Sr2Fe3Al9 (space group Cmcm) by r²SCAN -> volume 18 Å³ per atom
CoAl(BO3)2 (space group P21/c) by DD-r2SCANH -> theoretical band gap 4.6 eV
Y6IrO12 (space group R-3) by Meep, on r2SCAN with the gap of HSE06 -> wire-grid extinction ratio at 193 nm 8.3 dB, wire-grid transmittance at 193 nm 56 %
ordered W0.25Mo0.75Se0.5S1.5 (space group P3m1), (01-12) surface plane by r2SCAN+rVV10 (remark: may be polar) -> surface energy 1.5 J/m²
Pd3Te4 (space group R-3m), spin-orbit: if heavy by the Boltzmann equation for a metal (r2SCAN, scaled by Ziman's formula, with PBEsol's spin-orbit correction) -> phonon-limited resistivity at 77 K by Ziman's formula in r2SCAN, with any correction for spin-orbit coupling 5.09 μΩ cm
OsGeSi (space group Cmce) by r²SCAN -> volume 15 Å³ per atom
Os2Si (space group Pnma) by r²SCAN -> volume 13 Å³ per atom
V4NiB4 (space group C2/m) by r²SCAN -> density 6.17 g/cm³, energy above competing phases 44 meV/atom, cohesive energy 6.12 eV/atom, states at Fermi level 0.53 per eV per atom
Sc7As4Te3 (space group R-3m) by PBEsol -> shear modulus 53 GPa, Young's modulus 131 GPa
VSi2 (space group F222), (001) surface plane by r²SCAN -> surface energy 2.2 J/m²
PbHfCl6 (space group P42/m) by HSE06 -> theoretical least direct gap 4.65 eV, theoretical band gap with spin-orbit coupling 4.04 eV
FeOsSi4 (space group Cmce), temperature: 300 by HSE06 -> lattice thermal conductivity in its best direction at 300 K by the Boltzmann equation in HSE06 20.79 W/(m K), mean lattice thermal conductivity with one isotope of each element at 300 K by the Boltzmann equation in HSE06 20.24 W/(m K), share of the heat-carrying phonons' scattering that is by four-phonon collisions at 300 K by the Boltzmann equation in HSE06 1.4 %, free path beyond which half of the heat is carried at 300 K by the Boltzmann equation in HSE06 89.0 nm, lattice thermal conductivity along a at 300 K by the Boltzmann equation in HSE06 19.22 W/(m K), lattice thermal conductivity along b at 300 K by the Boltzmann equation in HSE06 20.79 W/(m K)
CoBO3 (space group Pbca) by r²SCAN -> formation energy -1.9 eV per atom
ordered CdTe0.5Se0.5 (space group P-4m2) by r2SCAN+rVV10 -> volume 31 Å³ per atom
Sc6Zr2N7 (space group Fm-3m) by r²SCAN -> density 4.93 g/cm³, energy above competing phases 25 meV/atom, cohesive energy 6.61 eV/atom, states at Fermi level 0.24 per eV per atom
ordered CdSe0.25S0.75 (space group I-42m) by r2SCAN+rVV10 -> density 5.02 g/cm³, energy above competing phases 5 meV/atom, cohesive energy 2.92 eV/atom
Ge2Sb2S7 (space group Fdd2), (011) surface by r²SCAN -> surface energy 0.2 J/m²
monoclinic SmNbO4 by r²SCAN -> share of the positive part of the expansion at 300 K that modes with a negative Grüneisen parameter cancel, by r2SCAN 0.00 %, lowest thermal expansion in any direction at 300 K by r2SCAN -27.9 10⁻⁶/K, highest thermal expansion in any direction at 300 K by r2SCAN 49.2 10⁻⁶/K, spread of the thermal expansion among the three axes at 300 K by r2SCAN 77.2 10⁻⁶/K, thermal expansion along the least expanding axis at 300 K by r2SCAN -27.9 10⁻⁶/K
Y2Fe3Co (space group R-3m), double counting: fixed, bands: r2scan, kelvin: 600, wavelength: 5000 by r2SCAN+DMFT at 600 K with a fixed double counting -> paramagnet's gap in DMFT's optics 0.0 eV, reflectance at 5000 nm by DMFT 83 %, absorption coefficient at 5000 nm by DMFT 27.3 per μm, weight of the conductivity under 0.5 eV by DMFT, as a share of the bands' 104 %, solar absorptance of a flat surface by DMFT 36 %, daylight transmittance of a metal's 10 nm film by DMFT 21 %
SrGe3Si4 (space group P-3m1) by Meep, on r2SCAN -> wire-grid extinction ratio at 365 nm 53.6 dB, wire-grid transmittance at 365 nm 55 %
ScZrNb3C3N2 (space group R3m) by r²SCAN -> bulk modulus 276 GPa
AlV3O6F2 (space group Pmm2) by HSE06 -> theoretical least direct gap 2.15 eV, density 4.27 g/cm³, energy above competing phases 36 meV/atom
BaMn2O3 (space group Immm) by r2SCAN+U -> mean linear thermal expansion at 300 K in the full quasi-harmonic approximation by r2SCAN+U 13.0 10⁻⁶/K, share of the positive part of the expansion at 300 K that modes with a negative Grüneisen parameter cancel, by r2SCAN+U 0.00 %
Na3TaNb2O6 (space group P-6m2), temperature: 300 by r²SCAN -> lattice thermal conductivity in its best direction at 300 K by the Boltzmann equation in r2SCAN 39.19 W/(m K), mean lattice thermal conductivity with one isotope of each element at 300 K by the Boltzmann equation in r2SCAN 27.61 W/(m K), share of the heat-carrying phonons' scattering that is by four-phonon collisions at 300 K by the Boltzmann equation in r2SCAN 6.0 %, free path beyond which half of the heat is carried at 300 K by the Boltzmann equation in r2SCAN 43.6 nm, lattice thermal conductivity along a at 300 K by the Boltzmann equation in r2SCAN 39.19 W/(m K), lattice thermal conductivity along b at 300 K by the Boltzmann equation in r2SCAN 39.19 W/(m K)
KV4O10F (space group Cmc21) by r²SCAN -> bulk modulus 43 GPa
Ra4Ba2Hf5TiO18 (space group Amm2) by r²SCAN -> magnetic moment 0.0 μB per atom
ZnAlP2N5 (space group Cm), temperature: 300, grain: 20 by r²SCAN -> lattice thermal conductivity along c at 300 K by the Boltzmann equation in r2SCAN 34.35 W/(m K)
MgAl2TiN4 (space group Pc) by r²SCAN -> formation energy -1.5 eV per atom
NiPdO3 (space group R-3) by r2SCAN+U -> magnetic moment 0.0 μB per atom
As2O3 (space group P21) by r2SCAN+D4 -> lowest optical vibration at Γ 32 cm⁻¹, highest vibration at Γ, with the longitudinal shift 842 cm⁻¹, least principal static permittivity 5.12
Mo11Si5 (space group I422) by r²SCAN -> volume 15 Å³ per atom
Cs4TiSiAs4 (space group I222), temperature: 300 by r²SCAN -> lattice thermal conductivity along c at 300 K by the Boltzmann equation in r2SCAN 1.32 W/(m K)